Computed values

According to HSE06 on r²SCAN geometries, an O atom (bonded to 3 In and 1 Zn; 2.90 Å from the defect) at an O vacancy holding one H (charge -1; as H on metal; the missing O was bonded to 2 In and 1 Ga; nearest metals Ga at 1.9 Å, In at 2.3 Å, In at 2.3 Å, In at 3.3 Å and In at 3.5 Å) in amorphous multicomponent oxide with In, Ga and Zn cations in a mole ratio of 3:2:1 (remark: such values missed their lab check; a learned potential made the glass; it may ionize in a larger cell; metals trap two of the electrons, and in HSE06 such forms are almost never as stable as charge +1) has a quadrupole coupling C_Q of ¹⁷O of -3.58 MHz.
At the RPBE//r²SCAN+rVV10 level, the etch step (*N)3SiF + HF(g) + H2O(g) → (*N)2SiF2 + *NH + H2O(g) (HF breaking the Si-N back bond, with H2O as the proton's relay) on a-Si3N4 with 4.3 NH2/nm² and 4.3 NH/nm² (at the silicon atom that originally has one 1.61 Å Si-F bond and 1.74, 1.74 and 1.75 Å Si-N bonds, losing the 1.74 Å bond, 1.16 nm² per cell) (remark: not checked against measurements; one patch of a glass that a learned potential made; one site of one small amorphous model; the surface is metastable, as it has a lower form) shows a co-adsorption energy of both molecules before reaction (negative if bound) of -0.75 eV.
According to r2SCAN, mode I cleavage on (110) in AlSb [F-43m] (cleavage across an interplanar gap of 2.18 Å, exposing Al and Sb atoms on each side) (remark: not checked against measurements) has a relaxed work of separation (both faces together, in the 1×1 cell) of 1.304 J/m², a rigid work of separation (both faces together, unrelaxed) of 2.15 J/m², a peak traction (in rigid separation) of 13.0 GPa, an opening at the peak traction of 0.7 Å and a rigid work of separation per broken bond of 1.81 eV.
According to HSE06, a near-interface H_i at the GaAs(001)/pseudomorphic In0.5Ga0.5P interface (4.2 Å from interface 1 toward the GaAs bulk, bonded to 1 As and 1 Ga when q = +1, to 1 Ga when q = -1) (remark: one site in one model; its depth differs with its charge) has a net spin moment (charge state -1) of 0.00 μB, a length of the H atom's shortest bond, to Ga (charge state -1) of 1.656 Å and an intrinsic atomic orbital (IAO) charge of the H atom (charge state -1) of -0.19 e.
At the r2SCAN level, interstitial Au (Au_i) diffusion in Ti2AlN [P6_3/mmc] (remark: not checked against measurements) shows a migration barrier (within the (001) plane) of 0.16 eV and a solution energy at the highest saddle (against bulk Au) of 1.62 eV.
According to rev-vdW-DF2 on r²SCAN+rVV10 geometries, one H2O molecule in glassy TiSi2O6 (lowest-energy site in one cell, centered 2.14 Å from the nearest atom of the pristine glass, shortest contact O–Ti 2.24 Å) (remark: not checked against measurements; a learned potential made the glass; bonds of the glass change) has a solution energy (from the free gas, negative if bound) of -0.83 eV.
According to optB88-vdW//rev-vdW-DF2, SiH4 adsorbed on Ir(211) precovered with 14.6 F per nm² (1.09 nm² cell) (remark: the same calculation in rev-vdW-DF2 missed its lab check on clean surfaces; the layer rearranges into a lower form than its reference; it may split as it lands) has an adsorption energy (negative if bound) of -0.82 eV.
At the harmonic transition-state theory on optB88-vdW//rev-vdW-DF2 level, the reaction Si3H8* → SiH3SiH2SiH2* + H* on Si-terminated tetragonal WSi2(112) precovered with 9.6 CO per nm² (1.24 nm² cell) (remark: the same calculation in rev-vdW-DF2 missed its lab check on clean surfaces' barriers; the surface itself rearranges; the layer rearranges into a lower form than its reference; the layer has a lower arrangement that the search missed; counts from the reactant's rearranged layer; the top may be too high, as its layer is in a higher form than the reactant's; the search may have missed a lower arrangement of the layer; may include a further rebuilding of the surface; the layer is metastable; only an estimate, as no saddle converged) shows a log10 of the forward rate constant in s⁻¹ (200 °C) of -2.9, a log10 of the forward rate constant in s⁻¹ (300 °C) of -0.2 and a log10 of the forward rate constant in s⁻¹ (400 °C) of 1.5.